Simulation summary

| crystal | space group | case | method | remark | result |
|---|---|---|---|---|---|
| NaCl-type strontium oxide | - | under 16 GPa pressure | AM05 | doubtful | hole effective mass mh* harmonically averaged over directions 0.923 m_0 |
| Sr3CaCl4Br4 | No. 8 | - | DFT-r2SCAN | doubtful | hole effective mass mh* harmonically averaged over directions 1.891 m_0 |
| ordered AlP0.5As0.5 | No. 122 | - | TASK | - | hole effective mass mh* harmonically averaged over directions 0.344 m_0 |
| CsKSe | P42/mmc | - | DFT-r2SCAN | - | hole effective mass mh* harmonically averaged over directions 1.980 m_0; G_Hill 4.49 GPa; Young's modulus (Voigt–Reuss–Hill average) 12.25 GPa; elastic stiffness constant C11 22.33 GPa; elastic stiffness constant C12 12.95 GPa |
| NaBaCaAgBr6 | R3 | - | DFT-r2SCAN | doubtful | hole effective mass mh* harmonically averaged over directions 2.785 m_0 |
| YAl2GaN4 | No. 6 | - | MVS | - | hole effective mass mh* harmonically averaged over directions 2.253 m_0 |
| MgCu2SiSe4 | No. 121 | - | DFT-PBEsol | - | hole effective mass mh* harmonically averaged over directions 0.312 m_0; G_Hill 24.20 GPa; Young's modulus (Voigt–Reuss–Hill average) 64.90 GPa; elastic stiffness constant C11 90.74 GPa; elastic stiffness constant C12 61.68 GPa; elastic stiffness constant C13 56.59 GPa |
| MgYInSiO6 | R3 | - | MGGAC | - | hole effective mass mh* harmonically averaged over directions 2.378 m_0 |
| KAgCdS2 | P2/c | - | DFT-PBEsol | - | hole effective mass mh* harmonically averaged over directions 0.963 m_0; G_Hill 8.79 GPa; Young's modulus (Voigt–Reuss–Hill average) 23.20 GPa; highest Γ-point phonon frequency of the simulation cell 346.0 cm^-1; Poisson's ratio νH in the Hill approximation 0.320; polycrystalline longitudinal sound velocity 2.806 km/s |
| LaPdAs | No. 216 | - | AM05 | - | hole effective mass mh* harmonically averaged over directions 0.163 m_0; G_Hill 26.45 GPa; Young's modulus (Voigt–Reuss–Hill average) 72.45 GPa; elastic stiffness constant C11 143.2 GPa; elastic stiffness constant C12 67.37 GPa |
| Pb4ZnS4Se | No. 160 | - | TASK | - | hole effective mass mh* harmonically averaged over directions 0.511 m_0 |
| ordered Mg0.4Zn0.6O | No. 160 | - | DFT (LDA) | - | hole effective mass mh* harmonically averaged over directions 0.766 m_0 |
| CdInSbS | No. 160 | - | mBJ | - | hole effective mass mh* harmonically averaged over directions 0.181 m_0 |
| ordered K1.5Na0.5O | No. 115 | - | MGGAC | - | hole effective mass mh* harmonically averaged over directions 4.512 m_0 |
| Ga3Al2PAs4 | No. 160 | - | mTASK | - | hole effective mass mh* harmonically averaged over directions 0.221 m_0 |
| HgGeCl6 | No. 148 | - | optB88-vdW | - | hole effective mass mh* harmonically averaged over directions 1.631 m_0; G_Hill 9.47 GPa; Young's modulus (Voigt–Reuss–Hill average) 26.00 GPa; elastic stiffness constant C11 47.64 GPa; elastic stiffness constant C12 27.25 GPa |